First-principles data

| compound | symmetry | system | theory | remark | result |
|---|---|---|---|---|---|
| hexagonal HfPtGa | P6̄2c, No. 190 | In incorporated on the Ga sublattice, 1-in-12 replacement | GGA-PBEsol | - | density of electronic states g(E) within roughly 0.4 eV on either side of the Fermi level 0.349 states/eV per atom |
| hexagonal CaPdO₃ | P6₃22, No. 182 | neutral vacancy on the Pd sublattice, supercell of 30 atoms | PBEsol+DMFT | - | largest lasting magnetic moment of any d shell in the paramagnetic regime 0.079 μB; largest equal-time local magnetic moment of any d shell 1.200 μB |
| orthorhombic ScCoP | Pnma, No. 62 | - | optB88-vdW | - | density of electronic states g(E) within roughly 0.4 eV on either side of the Fermi level 0.707 states/eV per atom |
| cubic Rb₂MnHgCl₆(100) surface | Fm3̄m, No. 225 | 7.2 Å slab | HISS | not the ground state; doubtful: the run may have ended in a false, metastable or unconverged electronic or spin state | calculated bandgap 1.05 eV |
| tetragonal CsKS | P4/nmm, No. 129 | neutral vacancy on the K sublattice, supercell of 24 atoms | RS-DDH | doubtful: the result may have an error that comes from the set-up or the analysis | calculated largest E_g near the Fermi energy 3.324 eV |
| orthorhombic ScIn₃Cr₂O₁₂ | Amm2, No. 38 | - | evGW0@PBEsol | - | calculated bandgap 4.12 eV |
| tetragonal CuPS₃ | P4₂/mnm, No. 136 | Sb incorporated on the P sublattice, 1-in-8 replacement | PET-OMat-S (machine-learned potential) | - | substitution energy 0.94 eV |
| triclinic KZnB₃O₆ | P1̄, No. 2 | neutral vacancy on the O sublattice (site 6 of 6), relative to the pure elements, supercell of 44 atoms | HSE | - | formation energy 6.11 eV |
| tetragonal CoNi₃(110) surface | P4/mmm, No. 123 | 6.9 Å slab | vdW-DF2 | doubtful: it includes the strain energy of another functional's geometry | surface energy 2.01 J/m2 |
| CuI3 | P-1 | neutral I vacancy (site 2 of 3), 32-atom cell, Cu-rich | MACE-MPA-0 (machine-learned potential) | doubtful: it relaxed to a cell whose proportions differ from the given one's by over 8% | formation energy -0.11 eV |
| Hf6BGe2 | P31m | neutral Hf vacancy (14-fold site), 27-atom cell, from the pure elements | r2SCAN+SOC | doubtful: it includes the strain energy of another functional's geometry | formation energy 3.96 eV |
| Zr2Ta2AlC3 | P3m1 | B substituting for C (site 4 of 6), 1 in 24 | r²SCAN | - | a 3.223 angstrom; c lattice constant 24.81 angstrom; average distance from the dopant site to its 6 nearest neighbors 2.291 angstrom; volume change per atom 0.321 % |
| tetragonal Ga₆PAs₅ | P4̄m2, No. 115 | neutral vacancy on the Ga sublattice (site 1 of 3), supercell of 24 atoms | r2SCAN-L | - | calculated largest E_g near the Fermi energy 0.812 eV; calculated gap between the highest occupied and lowest unoccupied levels 0.000 eV |
| cubic Cs₂RbGaF₆ | Fm3̄m, No. 225 | neutral vacancy on the Rb sublattice, relative to the pure elements, supercell of 40 atoms | BLYP | doubtful: it includes the strain energy of another functional's geometry | formation energy 6.03 eV |
| orthorhombic YAsO(100) surface | Imm2, No. 44 | 5.9 Å slab | r²SCAN | doubtful: the cell's symmetry or starting geometry may have kept it from a lower structure | density of electronic states g(E) within roughly 0.2 eV on either side of the Fermi level 0.263 states/eV per atom |
| monoclinic Ir₄CuAuZn₆ | C2/m, No. 12 | - | LDA | - | density of electronic states g(E) within roughly 0.4 eV on either side of the Fermi level 0.257 states/eV per atom |